Computed values

r2SCAN+rVV10 run on bare Ru(0001), reaction HfCp(NMe2)3 → C11H22HfN3* + H* (by C-H scission; HfCp(NMe2)3 = (cyclopentadienyl)tris(dimethylamido)hafnium) at a full inhibitor layer of 1,2,4-triazole (bound by triazole → C2H3N3*; 3.8 per nm²), less one molecule per cell,, 1.57 nm² cell (remark: not checked against measurements) finished: transition-state energy referenced to the reactants at infinite separation = -0.46 eV, Ea from the adsorbed state = 0.88 eV, inhibitor-induced shift in transition-state energy (inhibited minus uninhibited surface, each at its best site) = 2.59 eV, reaction energy to the adsorbed products, relative to the separated reactants = -1.43 eV
r2SCAN+rVV10 run on clean W(110) surface, reaction MoF6 → MoF5* + F* at a full inhibitor layer of acetylacetone (enol) (bound by Hacac → C5H7O2* + ½ H2; 2.7 per nm²), less one molecule per cell,, 1.48 nm² periodic slab model (remark: not checked against measurements; from a constrained structure, not a true saddle) finished: transition-state energy referenced to the reactants at infinite separation = -4.48 eV, inhibitor-induced shift in transition-state energy (inhibited minus uninhibited surface, each at its best site) = -1.24 eV
HSE06-D3(BJ)//r2SCAN+rVV10 run on hydroxylated m-ZrO2(-111), bridging OH coverage 4.5 nm⁻², reaction O-[C3H9Si]* + Zr(NMe2)4 → O-Zr(NMe2)3* + [C3H9Si]NMe2 (Zr(NMe2)4 = tetrakis(dimethylamido)zirconium) at a full inhibitor layer of (dimethylamino)trimethylsilane (bound by SiMe3(NMe2) + H* → SiC3H9* + C2H7N; 3.0 per nm²), 1.33 nm² periodic slab model (remark: not checked against measurements; a higher saddle may lie on the way; from a constrained structure, not a true saddle) finished: transition-state energy referenced to the reactants at infinite separation = 2.77 eV, Ea from the adsorbed state = 3.57 eV
optB88-vdW//r2SCAN+rVV10 run on a-Si3N4 with 4.3 NH2/nm² and 4.3 NH/nm², reaction RuO4 → RuO4* (in which the surface's Si-N bond parts) at a full inhibitor layer of benzenethiol (bound by PhSH + NH2* → C6H5S* + NH3; 3.4 per nm²), less one molecule per cell,, 1.16 nm² periodic slab model (remark: not checked against measurements; a higher saddle may lie on the way; from a constrained structure, not a true saddle; its edge-sharing tetrahedra may be unusually reactive; one patch of a glass that a learned potential made; the slab has a lower form) finished: transition-state energy referenced to the reactants at infinite separation = 2.11 eV, Ea from the adsorbed state = 2.71 eV, inhibitor-induced shift in transition-state energy (inhibited minus uninhibited surface, each at its best site) = 1.93 eV